Calculated properties

At the r2SCAN on r2SCAN+rVV10 geometries level, a slab model of the monoclinic ZrO$_{2}$ (110) surface (P21/c, free-standing, 8 cation layers) (with 3 adsorbed NH$_{3}$ per face in a 39 Å² surface unit cell) (remark: not checked against measurements; some molecules are loosely bound and turn easily; sensitive to the arrangement of H) shows a magnitude of the difference between its faces' vacuum levels of 0.00 eV. According to rev-vdW-DF2, the reaction AlBrI3* → AlI3* + Br* on Al-terminated Al3Ta(110) has a Al-Br distance in the transition state (breaking bond) of 3.52 Å, a magnitude of the transition state's imaginary frequency (rigid slab) of 13 cm-1, a net Bader charge on the adsorbate in the transition state of -1.62 e and a zero-point correction to the forward barrier of 0.00 eV. According to PBEsol ΔSCF on r2SCAN+rVV10 geometries, a C atom (in CO; bonded to O, and to Ru of the surface) of reacted COS (split into CO (on Ru) and S (on Ru)) on O(2×2)/Ru(0001) surface with hcp-site O at 1/4 ML coverage (surface coverage 0.99 nm⁻²) (remark: not checked against measurements; other products may be lower) has a core-level C 1s binding-energy shift (relative to C bonded to O and S in gaseous COS, after adding the adsorbate-free surface's work function) of -4.28 eV. According to r2SCAN+rVV10, a TaN/Hf$_{0.5}$Zr$_{0.5}$O$_{2}$/TaN capacitor (polar Pca2_1 (001) film, (110) electrodes, short-circuited) (8 cation planes thick, ordered alloy, rock-salt TaN strained to fit the film, abrupt single-domain model, polarization counted from cubic fluorite, at the interface that the polarization points away from) (remark: not checked against measurements; the film reconstructed here) has an areal density of contacts from the film's Hf to the electrode's Ta of 11.4 per nm², a shortest length of contacts from the film's Hf to the electrode's Ta of 2.94 Å and a mean length of contacts from the film's Hf to the electrode's Ta of 3.56 Å. According to r2SCAN + SOC + Boltzmann transport with a constant relaxation time, beta-strontium disilicide (r2SCAN lattice parameters and atomic positions) (remark: the same calculation in r2SCAN missed its lab check on Hall coefficients for a constant mean free path; a component's sign depends on the scattering that is assumed) has an ordinary weak-field Hall coefficient at 295 K (negative if electron-like) (field along a) of 3.68 ×10⁻¹⁰ m³/C, an ordinary weak-field Hall coefficient at 295 K (negative if electron-like) (field along c) of 0.152 ×10⁻¹⁰ m³/C and an ordinary weak-field Hall coefficient at 295 K (negative if electron-like) (averaged over directions) of 2.50 ×10⁻¹⁰ m³/C. According to harmonic transition-state theory on rev-vdW-DF2, the surface step CHCHCHCHCHO* + O* → CHCHCHCHCO* + OH* on the (0001) face of cobalt (remark: this method missed its lab check on barriers) has a log10 of the forward rate constant in s⁻¹ (200 °C, per site at unit coverages) of 2.3, a log10 of the forward rate constant in s⁻¹ (300 °C, per site at unit coverages) of 4.2, a log10 of the forward rate constant in s⁻¹ (400 °C, per site at unit coverages) of 5.6 and a log10 of the backward rate constant in s⁻¹ (300 °C, per site at unit coverages) of 5.1. According to r2SCAN+rVV10, the reaction NH3(g) → NH2* + H* (dissociative adsorption) at two neighbouring atoms of a step's edge (bare Si and bare Si) on stepped (000$\bar{1}$) surface of 4H-SiC (bilayer step height), all other surface sites capped by H (periodic surface cell, 2.62 nm²) (remark: this method missed its lab check on barriers; a spin crossing wasn't calculated; a structure isn't fully relaxed; its electronic state is in doubt) has a transition-state energy (relative to the separated reactants) of -1.15 eV. According to transition-state theory on optB88-vdW//r2SCAN+rVV10, MoCl5 adsorbed on a full inhibitor layer of trichloro(propyl)silane (bound by Si(nPr)Cl3 + H* → SiC3H7Cl2* + HCl; 2.6 per nm²), less one molecule per cell, on amorphous Si3N4 with 4.3 NH2 and 4.3 NH per nm² (1.16 nm² cell, gas at 10 Pa) (remark: not checked against measurements; one patch of a glass that a learned potential made; the slab has a lower form; with estimated vibrations) has a log10 of the equilibrium fractional coverage by the intact molecule, ignoring reactions (400 °C) of -9.2. According to rev-vdW-DF2, adsorbed PH$_{2}$ on Cu(111) has a net Bader charge on the adsorbate of -0.14 e, a work function change on adsorption (one adsorbate per 0.9 nm²) of -0.31 eV and a highest harmonic wavenumber of the adsorbate of 2324 cm-1. According to scalar-relativistic r2SCAN, an isolated neutral N–Xe atom pair (projectile: N, target: Xe at rest, energy: lab frame, scattering: classical, potential: repulsive part, state: lowest found) (remark: not checked against measurements) has a nuclear stopping cross section (at 111 eV) of 61.7 eV Å², a nuclear stopping cross section (at 332 eV) of 107 eV Å², a nuclear stopping cross section (at 1107 eV) of 168 eV Å² and a nuclear stopping cross section (at 3320 eV) of 224 eV Å². At the DFT-r2SCAN level, rhodium interstitial in amorphous SiO$_{2}$ (q = 0, average of the lowest-energy sites of the cells) (remark: a learned potential made the glass) shows a Bader charge of Rh of 0.01 e and a net spin moment of 1 μB. According to ωB97M-V without VV10//ωB97X-D3(BJ), gaseous Rh(CO)(PH3) (name: carbonyl(phosphine)rhodium) has a dipole moment of 3.30 D. According to DFT-PBEsol, ZrO$_{2}$:Ba (Pca2₁, 3.12% cation-site substitution, 1.56% of O sites vacant for charge balance) ((001) film, in-plane biaxial strain -2%, a single quasi-random Zr$_{31}$BaO$_{63}$ configuration) (remark: not checked against measurements) has a mean static permittivity (at fixed strain) of 24.9, a static permittivity normal to the film (at fixed strain) of 27.8, a mean optical permittivity of 5.50, a static permittivity along the long axis a (at fixed strain) of 21.5, a static permittivity along b (at fixed strain) of 25.5 and a static permittivity along the polar axis c (at fixed strain) of 27.8. At the ωB97X-D3(BJ) level, oxygen atom transfer between MoOCl$_{4}$ and CO to give MoCl$_{4}$ and CO$_{2}$ in the gas phase shows a reaction entropy at 298 K and 1 bar of 9.3 J/(mol K) and a zero-point contribution to the reaction enthalpy of 6.7 kJ/mol. According to DFT-r2SCAN, hafnium interstitial migration in hexagonal lanthanum sesquioxide in P$\bar{3}$m1 (path: the lowest for long-range travel within one plane, charge +4) (remark: not checked against measurements) has a migration barrier at a hydrostatic volume change of -1.5% of 1.594 eV, a migration barrier at a hydrostatic volume change of +1.5% of 1.459 eV, a migration barrier at -1% strain under uniaxial stress along [100] in the most favourable orientation of 1.484 eV and a migration barrier at +1% strain under uniaxial stress along [100] in the most favourable orientation of 1.457 eV. According to DFT-PBEsol, Ca-substituted m-phase ZrO$_{2}$ (P21/c) with a Ca cation fraction of 3.12% and a compensating O-vacancy fraction of 1.56% (cell and ions relaxed to zero stress, single Zr$_{31}$CaO$_{63}$ SQS cell) has a mean static permittivity (at fixed strain) of 20.4, a lowest principal static permittivity (at fixed strain) of 16.9, a middle principal static permittivity (at fixed strain) of 21.4 and a highest principal static permittivity (at fixed strain) of 22.9.